DFT results

Crystal & Symmetry & System & Functional & Remark & Result & measured \\
\hline
B-niobium pentoxide & - & Ge at the Nb position (GeNb), 1 in 8 & GW (G0W0 from r2SCAN) & doubtful & calculated widest gap near the Fermi level 2.241 eV & undoped Nb2O5 (amorphous): band gap 3.4 eV \\
Zr6Bi2As & P31m, #157 & Sb at the Bi position (SbBi), 1 in 6 & OFR2 & - & density of states within about 0.4 eV of the Fermi level 0.832 states/eV per atom & - \\
Sr5Al6 & P-6m2, #187 & neutral vacancy on the Sr sublattice (VSr) (14-fold site), 33-atom cell & r²SCAN & - & density of states within about 0.4 eV of the Fermi level 0.603 states/eV per atom & - \\
(010)-oriented Pd4Cu3In2 surface & C2/m, #12 & 4.0 Å film & optB88-vdW & - & density of states within about 0.2 eV of the Fermi level 0.517 states/eV per atom & - \\